[GGA-PBE] Ba2RbI5 [No. 63]: net magnetization = 0.00 Bohr magnetons per atom
[r2SCAN+rVV10] ReCs2Cl4F2 [No. 12]: net magnetization = 0.00 Bohr magnetons per atom
[r²SCAN] SrI2 [No. 61]: net magnetization = 0.00 Bohr magnetons per atom
[r²SCAN] BiSrLi [No. 216]: net magnetization = 0.00 Bohr magnetons per atom
[r²SCAN] Ir2ScKO6 [No. 12]: net magnetization = 0.00 Bohr magnetons per atom
[HSEsol] ordered BeTe0.25Se0.75 [No. 121]: net magnetization = 0.00 Bohr magnetons per atom
[r2SCAN+rVV10] FeKPO4 [No. 82]: net magnetization = 0.00 Bohr magnetons per atom
[r2SCAN+rVV10] CuMn2Na2P2Cl [No. 129]: net magnetization = 0.00 Bohr magnetons per atom
[r2SCAN+U] LaFeSiO5 [C2/c]: net magnetization = 0.00 Bohr magnetons per atom
[r²SCAN] In2RaPo4 [No. 70]: net magnetization = 0.00 Bohr magnetons per atom
[r²SCAN] BiPtNa2 [No. 194]: net magnetization = 0.00 Bohr magnetons per atom
[r2SCAN+U+rVV10] MnPdO4 [P21/c]: net magnetization = 0.00 Bohr magnetons per atom